{"compound": "HfTiMn4", "space_group": "F-43m, #216", "method": "r²SCAN", "remark": "doubtful", "a [angstrom]": 6.905}